Calculated properties

Calculations on Hf-site Co in monoclinic HfO2 (q = -2, 3 unpaired spins) with r²SCAN yield a Co displacement from the ideal lattice site of 0.05 Å.